{"compound": "a free-standing (101) film of 3 cation layers cut from tetragonal (P42/nmc) Hf0.5Zr0.5O2", "system": "indexed on a 3.6 × 3.6 × 5.2 Å cell, Hf and Zr in alternate planes, with 4 H2O taken up on each face per 45 Å² cell", "method": "one-shot HSE06 on r2SCAN+rVV10 orbitals and geometries", "remark": "the same calculation in r2SCAN+rVV10 missed its lab check; the bare film is only metastable; it may have no barrier to the lower form; only metastable", "ΔE_ads per H2O vs. the bare slab (exothermic if negative) [eV]": -0.956}
{"compound": "HCOOH(ads) → CHOH(ads) + O(ads) on Mo(110) at an O precoverage of 6.2 nm⁻²", "system": "supercell area of 1.12 nm²", "method": "harmonic transition-state theory on r2SCAN+rVV10//rev-vdW-DF2", "remark": "the same calculation in rev-vdW-DF2 missed its lab check on clean surfaces' barriers; the barrier may be too high, as the path starts above the reactants' lowest state", "log10 of the rate constant of the forward reaction in s⁻¹ at 200 °C": 8.2, "log10 of the rate constant of the forward reaction in s⁻¹ at 300 °C": 9.1, "log10 of the rate constant of the forward reaction in s⁻¹ at 400 °C": 9.7}
{"compound": "MgZnO2 (Pmc21) with Ce on 12.5% of the Mg sites (2.6×10²¹ cm⁻³)", "system": "ordered alloy, periodic array of neutral dopants, at the undoped r2SCAN lattice, no spin-orbit coupling", "method": "HSE06 on r2SCAN geometries", "remark": "not checked against measurements", "electron–dopant coupling strength (RMS matrix element × cell volume, Δk = 0.96 Å⁻¹, 1.88 eV from the CB edge) [eV Å³]": 41}
{"compound": "amorphous Ga-Zn oxide (Ga:Zn = 1:5)", "system": "O atom (bonded to 4 Zn; 3.40 Å from the defect) at interstitial H (charge +1; as a hydroxyl; nearest metals Zn at 2.4 Å, Zn at 2.6 Å, Zn at 3.1 Å, Ga at 3.1 Å and Zn at 3.1 Å)", "method": "HSE06 on r2SCAN geometries", "remark": "such values missed their lab check; a learned potential made the glass", "¹⁷O NMR quadrupolar coupling parameter C_Q [MHz]": 1.33}
{"compound": "amorphous phase of In-Ga-Zn-O with 5:1:3 cation stoichiometry", "system": "O atom (bonded to 2 In and 2 Zn at 1.90 to 2.15 Å), pristine structure from quench run 6", "method": "DFT-r2SCAN", "remark": "such values missed their lab check; a learned potential made the glass", "¹⁷O NMR quadrupolar coupling parameter C_Q [MHz]": -1.91, "η (EFG)": 0.72}
{"compound": "uncovered, distorted (100) face of TaN in its cubic phase", "system": "surface Ta atom (bonded to 5 N, and to O of the adsorbate; 0.6 Å below the adsorbate-free surface's top heavy atom; one of 3 alike) beside intact adsorbed Si(OEt)4, surface coverage 0.65 nm⁻²", "method": "RPBE ΔSCF on r2SCAN+rVV10 geometries", "remark": "its lab check passed, but had no case like this; the thin slab distorts; the surface is metastable, as it has a lower form; the slab is probably too thin, so it may be 0.4 eV off", "ΔBE(Ta 4f7/2) vs. the substrate peak [eV]": -0.09}
{"compound": "4H-SiC", "space_group": "P63mc", "system": "Al on C's site, on the quasi-cubic site of C, net spin 2 μB at charge +3 and 1 μB at charge +2", "method": "DFT-r2SCAN", "remark": "the spin is unsure; the same atoms are lower as another defect; such barriers missed their lab check, and real ones can be far lower", "Marcus barrier height for electron trapping at the defect with charge +3 [eV]": 2.10, "hole capture barrier Eb (classical, CCD, initial charge state q = +2) [eV]": 0.00, "Marcus barrier for valence-band hole capture by the +2 charge state [eV]": 0.00}
{"compound": "the reaction Ti(C6H6)2(g) + 2 SiCl4(g) + 7 H2(g) → TiSi2(s) + C6H6(g) + 3 C2H4(g) + 8 HCl(g)", "method": "r2SCAN+rVV10//rev-vdW-DF2", "remark": "this method missed its lab check, putting depositions too far uphill", "electronic energy change of the reaction, ΔE [eV]": 5.41, "reaction free energy at 200 °C with each gas at 1 bar [eV]": 3.72, "reaction free energy at 300 °C with each gas at 1 bar [eV]": 3.27, "reaction free energy at 400 °C with each gas at 1 bar [eV]": 2.84}
{"compound": "gas-phase dissociation NbF4(NEtMe) → NbF4 + NEtMe", "method": "r2SCAN-D4//ωB97X-D3(BJ)", "remark": "not checked against measurements", "bond dissociation energy (BDE) at 0 K [eV]": 3.07}
{"compound": "c-boron nitride", "system": "defect pair of an oxygen atom occupying a nitrogen lattice site and a beryllium atom occupying a boron lattice site, charge 0, atom: O with 3 B at 1.60 Å and 1 Be at 1.70 Å, part of the defect", "method": "HSE06 ΔSCF on r2SCAN geometries", "remark": "such values missed their lab check", "O 1s core-level binding energy shift relative to substitutional O on the N site in charge state +1 [eV]": -0.91}
{"compound": "SiMe4 adsorbed on bare rutile SnO2(110)", "system": "coverage 0.78 per nm², reacted: split into SiC3H9 (on O) and CH3O (with O from the surface, unbound), 1 Si-C bond opened", "method": "r2SCAN+rVV10", "remark": "not checked against measurements; electrons probably enter the slab's conduction band, so it's sensitive to the cell and method; depends on the slab's thickness; other products may be lower", "reaction energy for chemisorption from the gas, with reaction at the surface (negative = exothermic) [eV]": -0.56}
{"compound": "pristine α-Al2O3(0001)", "system": "Co atom (bonded to 5 C and Co, and to Al of the surface) of intact adsorbed dicobalt hexacarbonyl tert-butylacetylene, surface coverage 0.73 nm⁻²", "method": "r2SCAN on r2SCAN+rVV10 geometries", "remark": "a bond of the surface opens; less sure, as electrons probably drifted into a level that the hole pulls down", "Bader charge on core-ionised Co, counting the hole's positive charge [e]": 0.37, "extra electrons in the adsorbate's Bader volumes with the core hole relative to the ground state (overestimate of charge transfer)": 0.22}
{"compound": "gas-phase abstraction reaction of Nb(CH3)3Cl2 with CH3 to give Nb(CH3)3Cl and CH3Cl", "method": "ωB97M-V//ωB97X-D3(BJ)", "remark": "this method missed its lab check on activation energies", "Δ‡H at 298 K (doublet PES, referenced to separated reactants) [kJ/mol]": 65.5}
{"compound": "cubic Y2O3", "space_group": "Ia-3", "system": "Zn on Y's site, charge +1, spin 1, on the Y site with 6 O at a mean 2.28 Å, about C2 symmetry, nucleus: O with 3 Y at 2.26 to 2.36 Å, with the most spin, mean of 2 alike", "method": "PBEsol on HSE06 geometries", "remark": "a lower, rearranged state exists", "isotropic hyperfine parameter a for ¹⁷O [MHz]": -10.5, "A_dip(¹⁷O) (A∥ = A_iso + 2A_dip) [MHz]": -42.5, "CQ(¹⁷O) [MHz]": -9.94, "integrated spin magnetization in the atom's Voronoi volume [electrons]": 0.585}
{"compound": "perovskite BaTiO3 with 1 K for Ba and 1 Ta for Ti in 8 formula units", "system": "one quasi-random cell, stress-free, space group Cm, pseudocubic axes a ≤ b ≤ c", "method": "DFT-PBEsol", "remark": "not checked against measurements; includes local shifts around the defects", "average Ti polar off-centering along a [angstrom]": 0.095, "average polar displacement of Ti along b [angstrom]": 0.095, "average polar displacement of Ti along c [angstrom]": 0.105}
{"compound": "polar orthorhombic (Pca21) HfO2 with Ti on 6.25% of the cation sites", "system": "(111) film at -2% biaxial strain, one quasi-random Hf30Ti2O64 cell, uniform polarization reversal with oxygen crossing the cation planes, through Pbcm", "method": "DFT-r2SCAN", "remark": "the same calculation in r2SCAN+rVV10 missed its lab check; real films switch at far lower fields", "homogeneous-switching coercive field from the path's steepest slope, forward [MV/cm]": 17.7, "intrinsic coercive field from the maximum slope of the switching path, backward [MV/cm]": 17.1}
{"compound": "bilayer of H-WSTe (S-W-Te from the bottom) on H-WSTe (Te-W-S from the bottom) sliding from AbA BcB to AbA CaC stacking", "system": "site letters run upward through the stack, cations lowercase and anions uppercase", "method": "DFT (LDA)", "remark": "not checked against measurements", "second-order 2D elastic constant C11 of a single sheet [N/m]": 129.4, "second-order 2D elastic constant C12 of a single sheet [N/m]": 21.4}
{"compound": "hydroxylated monoclinic HfO2(-111) with 2.3 terminal and 2.3 bridging OH/nm²", "system": "reaction O-H* + O-Hf(OtBu)3* → (O)2Hf(OtBu)2* + tBuOH (later ligand exchange; following O-H* + Hf(OtBu)4 → O-Hf(OtBu)3* + tBuOH; the grafted Hf is bonded to two O of the surface), 1.31 nm² supercell", "method": "rev-vdW-DF2//r2SCAN+rVV10", "remark": "not checked against measurements; may be largely strain; other bonds change too", "overall reaction energy, products separated [eV]": 1.92, "product desorption energy [eV]": 0.70}
{"compound": "CuAu-ordered AlAs2Ga", "system": "potassium atom occupying an aluminum lattice site, atomically ordered alloy", "method": "DD-RSH-CAM", "remark": "a charge may not be stable", "donor level (+1/0) above Ev [eV]": 0.49, "donor level (+1/0) below Ec [eV]": 1.52, "acceptor level (0/-1) above Ev [eV]": 0.69, "acceptor level (0/-1) below Ec [eV]": 1.33}
{"compound": "amorphous In-Ga-Zn oxide (In:Ga:Zn = 1:1:2)", "system": "H atom (neighbours Zn at 1.63 Å (which has 2 O), Ga at 1.77 Å (4 O); nearest O at 2.38 and 2.54 Å) at an O vacancy with one H 2.1 Å away (charge 0; as H on metal; the missing O was bonded to 1 In, 1 Ga and 2 Zn; the metals nearest to the vacant site are Zn at 1.6 Å, Zn at 1.9 Å, In at 2.2 Å, Ga at 3.0 Å and Ga at 3.5 Å)", "method": "HSE06 on r2SCAN geometries", "remark": "a learned potential made the glass; it may ionize in a larger cell; this form is never the stable one in HSE06", "s contribution to the local spin moment in the PAW sphere [electrons]": 0.020}
{"compound": "bond-switching model of amorphous SiO2 at normal density", "system": "one HF molecule, at rest in the deepest energy well of a single cell, centered 2.63 Å from the closest atom of the undisturbed matrix, with a closest contact of 1.70 Å between H and O", "method": "r2SCAN+rVV10", "remark": "the glass is a bond-switching model", "net AIM charge on the molecule [e]": -0.04, "bond distance within the molecule [angstrom]": 0.951, "displacement of the most displaced atom of the amorphous host [angstrom]": 0.05, "E_strain (glass) [eV]": 0.05}
{"compound": "gas-phase reaction SiCl4 + CH3C(O)OH → SiCl3OC(CH3)(O) + HCl", "method": "transition-state theory with Eckart tunneling on PW6B95-D3(BJ)//ωB97X-D3(BJ)", "remark": "the same calculation in ωB97M-V missed its lab check on rates; part of the path wasn't followed, so the barrier may be higher", "log₁₀ of the second-order rate constant (cm³ molecule⁻¹ s⁻¹) in the infinite-pressure limit at 100 °C": -23.5, "log₁₀ of the second-order rate constant (cm³ molecule⁻¹ s⁻¹) in the infinite-pressure limit at 200 °C": -21.7, "log₁₀ of the second-order rate constant (cm³ molecule⁻¹ s⁻¹) in the infinite-pressure limit at 300 °C": -20.5, "log₁₀ of the second-order rate constant (cm³ molecule⁻¹ s⁻¹) in the infinite-pressure limit at 400 °C": -19.6}
{"compound": "non-crystalline In-Ga oxide of metal composition In:Ga = 1:2", "system": "O atom (bonded to 1 In and 2 Ga at 1.85 to 2.11 Å), pristine structure from quench run 4", "method": "HSE06 on r2SCAN geometries", "remark": "such values missed their lab check; a learned potential made the glass", "¹⁷O NMR quadrupolar coupling parameter C_Q [MHz]": 5.56}
{"compound": "amorphous phase of In-Ga-Zn-O with 2:1:1 cation stoichiometry", "system": "O atom (bonded to 1 In, 1 Ga and 1 Zn; 2.97 Å from the defect) at an O vacancy with one H 2.6 Å away (charge -1; as H on metal; the missing O was bonded to 2 In and 2 Zn; the metals nearest to the vacant site are Zn at 1.6 Å, In at 1.9 Å, In at 2.1 Å, Zn at 2.5 Å and Zn at 3.5 Å)", "method": "DFT-r2SCAN", "remark": "not checked against measurements; a learned potential made the glass; metals trap two of the electrons, and in HSE06 such forms are almost never as stable as charge +1; without the cell's charged background, about 0.2 eV higher per unit of positive charge; with the core hole its sign may differ", "ΔEB(O 1s, initial state) with respect to the pristine-film O average [eV]": -0.28, "initial-state O 1s core-level binding energy shift relative to the same atom in the defect-free structure [eV]": 0.10}
{"compound": "A-type lanthanum oxide", "system": "defect pair of a strontium atom occupying a lanthanum lattice site and an aluminum atom occupying a lanthanum lattice site, charge -1, C1 but nearly Cs symmetry, local vibrational mode: the highest of 4, mainly a stretch of O-Al", "method": "DFT-r2SCAN", "remark": "its lab check passed, but had no case like this", "harmonic vibrational wavenumber [cm^-1]": 677, "harmonic vibrational frequency with ¹⁸O substituted for ¹⁶O at an O site 1.79 Å from the defect Al atom [cm^-1]": 669}
{"compound": "clean (110) surface of GaAs", "system": "neutral B atom on Ga's site, 1.35 nm² supercell", "method": "r2SCAN+rVV10", "mean bond distance from B in the top atomic layer to neighbouring host atoms [angstrom]": 2.06, "mean B–host bond length with B one atomic layer below the topmost layer [angstrom]": 2.15, "mean B–host bond length with B two atomic layers below the topmost layer [angstrom]": 2.16, "average B bond length to host neighbours, 4th atomic layer [angstrom]": 2.17, "average bond length between a B atom in the sixth atomic layer and its host neighbors [angstrom]": 2.17}
{"compound": "m-Hf0.5Zr0.5O2 (-111) slab in vacuum (P21/c, 6 cation layers)", "system": "Hf and Zr in alternate planes, with 2 H2O taken up on each face, doped with 2 Gd for Hf and 1 O vacancy per 44 Å² cell, dopants in the middle layers", "method": "r2SCAN on r2SCAN+rVV10 geometries", "remark": "not checked against measurements; sensitive to the arrangement of H; its sign can depend on which middle layer the dopants took", "doping-induced change in the vacuum-level step (face with the higher undoped vacuum level minus face with the lower) [eV]": 0.46}
{"compound": "freestanding (011)-oriented ZrO2 thin film 8 cation layers thick, cut from the ferroelectric orthorhombic Pca2_1 phase", "system": "[001] polar axis, 1×2 in-plane cell, 3 F⁻ per 76 Å² cell added to the positive side, each paired with one F replacing O on the negative side", "method": "one-shot HSE06 on r2SCAN+rVV10 orbitals and geometries", "remark": "not checked against measurements; includes the effect of the field from its faces' net charge; the bare film is only metastable; it may have no barrier to the lower form; only metastable", "per-pair energy of placing charges on the bare film's surfaces by reaction with HF and elimination of H2O (negative means energetically favourable) [eV]": -3.020}
{"compound": "clean GaN(10-10) surface", "system": "F atom (bonded to Si; one of 2 alike) of intact adsorbed SiF4, surface coverage 1.01 nm⁻²", "method": "r2SCAN on r2SCAN+rVV10 geometries", "remark": "partly dissociated, with a bond stretched by over 18%", "initial-state Bader charge of F (no core hole) [e]": -0.83, "Bader charge on core-ionised F, counting the hole's positive charge [e]": 0.00, "extra electrons in the adsorbate's Bader volumes with the core hole relative to the ground state (overestimate of charge transfer)": 0.18}
{"compound": "hafnium diboride (HfB2)", "space_group": "P6/mmm, #191", "system": "bismuth diffusing by the vacancy mechanism, occupying the Hf lattice site, associated with a missing Hf atom", "method": "RPBE on r2SCAN geometries", "remark": "the same calculation in r2SCAN missed its lab check; may not be converged with the cell's size; an upper bound", "diffusion activation energy at constant vacancy concentration [eV]": 5.24}
{"compound": "the aqueous cleavage of the Si-O bond of Si(OH)3-OSi(OH)3 (a cluster model of SiO2) by H3PO4", "system": "4 further explicit waters, etchant at 1 mol/L, associative path", "method": "r2SCAN-D4/SMD//B3LYP-D4", "remark": "this method missed its lab check", "ΔG(separated reactants → reactant complex) at 25 °C [kJ/mol]": -3.4, "ΔG‡(TS1) vs. separated reactants (Si–O formation + H transfer, 25 °C) [kJ/mol]": 48.5, "free energy of the adduct intermediate relative to the isolated reactants at 25 °C [kJ/mol]": 25.5, "free energy of the second transition state (Si–O bond breaking and 4 hydrogen transfers) with respect to the isolated reactants at 25 °C [kJ/mol]": 57.0, "relative free energy of the product complex (PC) at 25 °C, with the sum of the isolated reactants set to zero [kJ/mol]": 2.7}
{"compound": "wurtzite AlN co-doped with Zn (8.33% of cation sites) and Ti (8.33% of cation sites)", "system": "(0001) film, 0% biaxial strain, Al40Zn4Ti4N48 SQS cell, homogeneous polarization switching via the h-BN-like structure", "method": "r2SCAN+rVV10", "remark": "not checked against measurements", "polarisation switching barrier [meV per formula unit]": 355.5, "E_reversed − E_initial (dopants fixed in place) [meV per formula unit]": 3.8, "spontaneous polarization Ps (half the switched charge along c) [μC/cm2]": 130.6}